- adsorbate-free monoclinic HfO₂(1̄11), one impact of a neutral 25 eV O atom, perpendicular impact on a slab at 0 K, lateral offsets of 0.80 Å from O lying 1.2 Å below the uppermost host atom and 1.59 Å from Hf lying 1.2 Å below it, depth negative above that atom: r²SCAN molecular dynamics (remark: one trajectory, not a mean) depth coordinate of the projectile at time 0.5 fs -2.56 angstrom, depth coordinate of the projectile at time 4.1 fs -1.93 angstrom, depth coordinate of the projectile at time 7.7 fs -1.30 angstrom, depth coordinate of the projectile at time 11.3 fs -0.67 angstrom, depth coordinate of the projectile at time 15 fs -0.04 angstrom, depth coordinate of the projectile at time 18.7 fs 0.58 angstrom
- amorphous SiO₂ with 1.4 free OH groups per nm², one impact of a neutral 5 eV Cl atom, perpendicular impact on a slab at 0 K, lateral offsets of 0.34 Å from O lying 0.6 Å below the uppermost host atom and 1.46 Å from Si lying 1.2 Å below it, depth negative above that atom: r²SCAN molecular dynamics (remark: one trajectory, not a mean; a learned potential made the glass) depth coordinate of the projectile at time 112.1 fs -0.14 angstrom, depth coordinate of the projectile at time 152.6 fs -0.07 angstrom, depth coordinate of the projectile at time 193.1 fs 0.01 angstrom, depth coordinate of the projectile at time 233.6 fs -0.23 angstrom
- Si₃N₄(0001) (β phase, NH₂ coverage: 6.0 nm⁻², NH coverage: 6.0 nm⁻²), one impact of a neutral 25 eV Ar atom, incident normal to the surface, aimed at a point 0.1 Å from the highest Si atom, on a line 0.52 Å from H 0.9 Å above the top and 0.98 Å from N at the top, slab at 0 K, depths below the host's highest atom, with negative values above it: r²SCAN molecular dynamics (remark: one trajectory, not a mean) depth coordinate of the projectile at time 44.5 fs -0.09 angstrom, depth coordinate of the projectile at time 46.9 fs 0.00 angstrom, depth coordinate of the projectile at time 87.7 fs -0.65 angstrom, depth coordinate of the projectile at time 118.4 fs -1.85 angstrom, depth coordinate of the projectile at time 133.1 fs -2.44 angstrom, depth coordinate of the projectile at time 163.2 fs -3.65 angstrom